DFT results

compound; space group; system; theory; remark; result
TaV2; I4/mmm; on the lattice of ZrV2; DFT-HSE06; -; "near-Fermi-level density of states (DOS, window half-width ≈ 0.2 eV) 1.187 states/eV per atom; ⟨v_F⟩ 3.757 10⁵ m/s"
SnCu4In; F-43m; constrained to the AgCu4Sn lattice; DFT-HSE06; -; near-Fermi-level density of states (DOS, window half-width ≈ 0.2 eV) 0.190 states/eV per atom
Zn2Pt3La; P6/mmm; -; LDA (VWN); -; near-Fermi-level density of states (DOS, window half-width ≈ 0.2 eV) 0.372 states/eV per atom
Al2Pd; Fm-3m; (001) in-plane biaxial strain of +2.4%; LAK; -; "near-Fermi-level density of states (DOS, window half-width ≈ 0.2 eV) 0.376 states/eV per atom; ⟨v_F⟩ 10.84 10⁵ m/s; elastic strain energy 8.234 meV/atom; average in-plane stress (tensile positive) 2.876 GPa"
Zn2PdTa; P4/mmm; -; DFT-PBEsol; -; "near-Fermi-level density of states (DOS, window half-width ≈ 0.2 eV) 0.387 states/eV per atom; ⟨v_F⟩ 5.576 10⁵ m/s; VRH shear modulus G 52.53 GPa; Young's modulus E in the Hill approximation 142.8 GPa; elastic tensor component C11 249.5 GPa; elastic tensor component C12 115.2 GPa"
scandium monoselenide (ScSe); P-6m2; -; HSE12+SOC; -; "near-Fermi-level density of states (DOS, window half-width ≈ 0.2 eV) 1.008 states/eV per atom; ⟨v_F⟩ 3.310 10⁵ m/s"
AlCuNi2; P4/mmm; -; MS-B86bl; -; "near-Fermi-level density of states (DOS, window half-width ≈ 0.2 eV) 0.277 states/eV per atom; ⟨v_F⟩ 4.175 10⁵ m/s"
Ni2BaSbAs; I4mm; -; DFT (LDA); -; near-Fermi-level density of states (DOS, window half-width ≈ 0.2 eV) 0.712 states/eV per atom
Ag3Zn; Pm-3m; -; DFT-r2SCAN; -; "near-Fermi-level density of states (DOS, window half-width ≈ 0.2 eV) 0.257 states/eV per atom; ⟨v_F⟩ 13.13 10⁵ m/s"
Li2CdF6; Fm-3m; -; DFT-PBEsol; doubtful: a missing or small moment may come from starting with too little spin, or none; near-Fermi-level density of states (DOS, window half-width ≈ 0.2 eV) 0.722 states/eV per atom
InNiRhSc; F-43m; -; WC; -; "near-Fermi-level density of states (DOS, window half-width ≈ 0.2 eV) 0.767 states/eV per atom; ⟨v_F⟩ 4.074 10⁵ m/s"
W3Ti2; R-3m; -; OFR2; -; near-Fermi-level density of states (DOS, window half-width ≈ 0.2 eV) 1.115 states/eV per atom